DFT results

bare θ-TaN(0001), ending in Ta, surface Ta atom (bonded to 3 N, and to O and C of the adsorbate; level with the adsorbate-free surface's top heavy atom; Ta-N 2.22 to 2.27 Å, Ta-adsorbate O 2.09 Å, Ta-adsorbate C 2.36 Å) beside reacted acetic acid (split into C2H3O (on Ta), O (on Ta) and H (on Ta)), coverage 1.12 per nm² | RPBE ΔSCF on r2SCAN+rVV10 geometries (remark: its lab check passed, but had no case like this; the surface is metastable, as it has a lower form; other products may be lower) | XPS chemical shift of Ta 4f7/2 from the substrate component -0.15 eV